Simulation summary

Formula & Space group & Theory & Result \\
\hline
C4H8I2N4Zn & P21/c & r²SCAN+rVV10 & shortest N–H bond length 1.02 Å; shortest C–H bond length 1.09 Å; shortest C–N bond length 1.32 Å; shortest Zn–N bond length 2.01 Å; shortest Zn–I bond length 2.56 Å \\
KCm(NH2)4 & C2/c & DFT-r2SCAN & shortest N–H bond length 1.02 Å; Cm–N nearest-neighbor distance 2.42 Å; shortest K–N bond length 2.88 Å \\